Calculated properties

MgHgZn₃S₅ (space group R3m, #160) | DFT-HSE06 | calculated Eg (direct): 2.013 eV
Li₂CdI₄ (space group I-42m, #121) | DFT-r2SCAN | average volume per atom: 37.5 Å³/atom